Computed values

formula, space group, case, method, remark, result
aluminum antimonide, "F-43m, #216", "substitutional Ga on the Al site at the Sb-core 90° Shockley partial, Burgers vector 1/6⟨112⟩, line along ⟨110⟩, glide plane (111), core structure: glide set, with the double-period reconstruction, one defect per 17.5 Å of line", HSE06 on r2SCAN geometries, not checked against measurements, "most stable charge state at the dislocation core with the Fermi level at mid-gap 0.00 e; lowest-formation-energy charge state in the bulk crystal, EF at midgap 0.00 e; 0/-2 charge-state transition energy at the dislocation core, referenced to the bulk valence band edge 0.90 eV"
an extra Tl atom in fluorosilicate glass (SiOF) with 7% F, -, Fermi level at mid-gap, PBEsol on r2SCAN geometries, not checked against measurements; the glass is a bond-switching model, most stable charge state 1 e
boron phosphide, "F-43m, #216", "B-site Mn in the core of the 30° B-core Shockley partial, Burgers vector 1/6⟨112⟩, line along ⟨110⟩, glide plane (111), core structure: glide set, with its core atoms paired along the line, one defect per 12.8 Å of line", HSE06 on r2SCAN geometries, not checked against measurements, "most stable charge state at the dislocation core with the Fermi level at mid-gap 0.00 e; lowest-formation-energy charge state in the bulk crystal, EF at midgap -1 e; +1/0 charge-state transition energy at the dislocation core, referenced to the bulk valence band edge 0.68 eV; ε(+2/0) − E_VBM in the bulk 0.05 eV; ε(0/-1) − E_VBM in the bulk 0.93 eV"
aluminum arsenide, "F-43m, #216", "Cu_i at the As-terminated core of the 30° Shockley partial, Burgers vector 1/6⟨112⟩, line along ⟨110⟩, glide plane (111), core structure: glide set, with its core atoms paired along the line, one defect per 16.1 Å of line", HSE06 on r2SCAN geometries, not checked against measurements, "most stable charge state at the dislocation core with the Fermi level at mid-gap -1 e; lowest-formation-energy charge state in the bulk crystal, EF at midgap 1 e"
platinum interstitial in amorphous InGaZnO4, -, Fermi level in the centre of the gap, DD-PBE0 on r2SCAN geometries, not checked against measurements; a learned potential made the glass, most stable charge state 2 e
magnesium interstitial in amorphous Si4O5N2, -, Fermi level in the centre of the gap, PBEsol on r2SCAN geometries, not checked against measurements; a learned potential made the glass; no lower charge was tried, most stable charge state 0.00 e
magnesium interstitial in amorphous ZrSiO4, -, Fermi level in the centre of the gap, HSE06 on r2SCAN geometries, not checked against measurements; a learned potential made the glass, most stable charge state 2 e
GaP, F-43m, "O on P's site at the P core of the Lomer edge dislocation, Burgers vector 1/2⟨110⟩, line along ⟨110⟩, glide plane (001), core structure: 5/7 ring, one defect per 15.4 Å of line", HSE06 on r2SCAN geometries, not checked against measurements; the crystal between the cell's cores is strongly sheared, "most stable charge state at the dislocation core with the Fermi level at mid-gap -1 e; lowest-formation-energy charge state in the bulk crystal, EF at midgap 1 e; ε(+1/0) − E_VBM in the bulk 1.39 eV; ε(0/-1) − E_VBM in the bulk 1.48 eV"
gallium(III) arsenide, "F-43m, #216", "substitutional Si on the Ga site at the Ga-core vacancy-type Frank partial, partial with b = 1/3⟨111⟩ bounding a (111) stacking fault, ξ ∥ ⟨110⟩, lowest-energy core of those found, 1 defect per 16.0 Å of line length", HSE06 on r2SCAN geometries, not checked against measurements, "most stable charge state at the dislocation core with the Fermi level at mid-gap 1 e; lowest-formation-energy charge state in the bulk crystal, EF at midgap 1 e"
SiC, P63mc, "Ni on Si's site at the Si core of the Frank partial of vacancy type, 4H polytype, Burgers vector 1/4[0001], line along ⟨11-20⟩, fault plane (0001), lowest core structure found, one defect per 12.3 Å of line", HSE06 on r2SCAN geometries, not checked against measurements, "most stable charge state at the dislocation core with the Fermi level at mid-gap -1 e; lowest-formation-energy charge state in the bulk crystal, EF at midgap -1 e; +2/+1 charge-state transition energy at the dislocation core, referenced to the bulk valence band edge 0.75 eV; +1/0 charge-state transition energy at the dislocation core, referenced to the bulk valence band edge 0.78 eV; 0/-1 charge-state transition energy at the dislocation core, referenced to the bulk valence band edge 1.11 eV; ε(+1/0) − E_VBM in the bulk 0.41 eV"
BAs, F-43m, "Si on B's site at the B core of the 30° Shockley partial, Burgers vector 1/6⟨112⟩, line along ⟨110⟩, glide plane (111), core structure: glide set, with its core atoms paired along the line, one defect per 13.5 Å of line", HSE06 on r2SCAN geometries, not checked against measurements, "most stable charge state at the dislocation core with the Fermi level at mid-gap 1 e; lowest-formation-energy charge state in the bulk crystal, EF at midgap 1 e"
rhodium interstitial in amorphous TiO2, -, Fermi level in the centre of the gap, r2SCAN+rVV10 on r2SCAN geometries, not checked against measurements; a learned potential made the glass, most stable charge state 3 e